Computed values

rev-vdW-DF2 predicts that IrNdCl in R-3m has a density of 8.08 g/cm³, an energy above competing phases of 51 meV/atom and a states at Fermi level of 0.34 per eV per atom.
r2SCAN gives Ti3Sc2Ge4 in Pnma a density of 5.58 g/cm³, an energy above competing phases of -46 meV/atom, a cohesive energy of 5.04 eV/atom and a states at Fermi level of 0.48 per eV per atom.
r2SCAN predicts that Y4TeS2 in R-3m has a density of 5.05 g/cm³, an energy above competing phases of 37 meV/atom, a cohesive energy of 5.25 eV/atom and a states at Fermi level of 0.34 per eV per atom.
r2SCAN predicts that TiCu3O6 in C2/m has a density of 5.47 g/cm³, an energy above competing phases of 85 meV/atom and a cohesive energy of 4.72 eV/atom.
r2SCAN+D4 predicts that GaSiSe in R-3m has a density of 4.21 g/cm³ and an energy above competing phases of 3 meV/atom.
r2SCAN gives Ti2ZrN4 in Cmcm a density of 5.56 g/cm³, an energy above competing phases of 12 meV/atom, a cohesive energy of 6.61 eV/atom and a states at Fermi level of 0.06 per eV per atom.
r2SCAN predicts that FeMn3 in Immm has a density of 7.28 g/cm³, an energy above competing phases of 47 meV/atom, a cohesive energy of 3.54 eV/atom and a states at Fermi level of 0.75 per eV per atom.
r2SCAN+rVV10 predicts that Al2ZnS4 in I-4 has a density of 2.86 g/cm³, an energy above competing phases of 21 meV/atom and a cohesive energy of 4.27 eV/atom. Experimentally, Al2ZnS4 (wurtzite, P63mc) has a density of 2.65 g/cm³ (experimental density).
r2SCAN+rVV10 predicts that Gd3NbO7 in Cmcm has a density of 7.55 g/cm³, an energy above competing phases of -10 meV/atom and a cohesive energy of 7.20 eV/atom.
r2SCAN predicts that Zr16H in P3m1 (nonmagnetic calculation) has a density of 6.38 g/cm³, a cohesive energy of 5.50 eV/atom and a states at Fermi level of 0.864 per eV per atom.
r2SCAN predicts that CuGaSeS in I212121 has a density of 5.04 g/cm³, an energy above competing phases of 8 meV/atom and a cohesive energy of 3.69 eV/atom.
r2SCAN gives SnIn2AgBa in I4mm a density of 6.92 g/cm³, an energy above competing phases of -26 meV/atom, a cohesive energy of 3.09 eV/atom and a states at Fermi level of 0.23 per eV per atom.
r2SCAN+rVV10 gives SnCuDy3Se7 in P63 a density of 7.11 g/cm³ and an energy above competing phases of 13 meV/atom. Experimentally, it has a density of 7.1505 g/cm³ (hexagonal, calculated from lattice parameters).
r2SCAN predicts that Be2CdSe3 in Fdd2 has a density of 4.96 g/cm³, an energy above competing phases of 51 meV/atom and a cohesive energy of 3.54 eV/atom.
r2SCAN gives half-Heusler BiNiY in F-43m a density of 8.83 g/cm³, an energy above competing phases of -3 meV/atom and a cohesive energy of 4.44 eV/atom.
r2SCAN predicts that CdCu2GeTe2Se2 in Fmm2 has a density of 5.83 g/cm³, an energy above competing phases of 29 meV/atom, a cohesive energy of 3.10 eV/atom and a states at Fermi level of 0.01 per eV per atom.
r2SCAN predicts that FeMnGe in P3m1 has a density of 7.59 g/cm³, an energy above competing phases of 114 meV/atom, a cohesive energy of 3.97 eV/atom and a states at Fermi level of 0.43 per eV per atom.
r2SCAN+rVV10 gives Sc4Ge3 in I-43d a density of 4.74 g/cm³, an energy above competing phases of -2 meV/atom, a cohesive energy of 5.10 eV/atom and a states at Fermi level of 0.11 per eV per atom.
r2SCAN predicts that WTaCsO6 in Imma has a density of 7.03 g/cm³, an energy above competing phases of 7 meV/atom and a cohesive energy of 6.46 eV/atom.
r2SCAN+rVV10 gives Ca2CuZn2P3 in P63/mmc a density of 4.12 g/cm³, an energy above competing phases of -1 meV/atom and a cohesive energy of 3.73 eV/atom.
r2SCAN gives ScMn6Si6 in P6/mmm a density of 5.35 g/cm³, an energy above competing phases of 2 meV/atom, a cohesive energy of 4.38 eV/atom and a states at Fermi level of 0.21 per eV per atom.
r2SCAN predicts that YMnIr in Imma has a density of 10.35 g/cm³, an energy above competing phases of -13 meV/atom, a cohesive energy of 5.49 eV/atom and a states at Fermi level of 0.62 per eV per atom.
r2SCANh predicts that Cd7SnSi8P16 in I-4 (no spin) has a density of 3.94 g/cm³.
r2SCAN+rVV10 predicts that Cu2SiSe2S in Imm2 has a density of 4.96 g/cm³, an energy above competing phases of 51 meV/atom, a cohesive energy of 3.97 eV/atom and a states at Fermi level of 0.10 per eV per atom.
r2SCAN gives CdCuAgSiTe4 in I-4 a density of 5.75 g/cm³, an energy above competing phases of 4 meV/atom and a cohesive energy of 2.93 eV/atom.
r2SCAN+rVV10 gives Hg2GeSiAs4 in I-4 a density of 6.82 g/cm³, an energy above competing phases of 47 meV/atom and a cohesive energy of 2.84 eV/atom.
r2SCAN predicts that Fe2NdSiC in Cmcm has a density of 6.80 g/cm³ and a states at Fermi level of 0.405 per eV per atom.
r2SCAN+rVV10 gives stannite ZnCu2GeS4 in I-42m a density of 4.46 g/cm³, an energy above competing phases of -2 meV/atom and a cohesive energy of 3.85 eV/atom. When it is measured, the density is 4.354 g/cm³ (stannite, 300 K, X-ray).
r2SCAN gives Ti27BC27 in P3m1 (no spin) a density of 4.88 g/cm³, a cohesive energy of 7.08 eV/atom and a states at Fermi level of 0.18 per eV per atom.
PBEsol gives GaScO3 in C2/m a density of 4.61 g/cm³ and an energy above competing phases of 10 meV/atom.
r2SCAN predicts that Y2NS in R-3m has a density of 5.24 g/cm³, an energy above competing phases of 9 meV/atom, a cohesive energy of 6.10 eV/atom and a states at Fermi level of 0.31 per eV per atom.
r2SCAN+rVV10 gives InNiSb in F-43m a density of 8.26 g/cm³, an energy above competing phases of 48 meV/atom, a cohesive energy of 3.64 eV/atom and a states at Fermi level of 0.34 per eV per atom.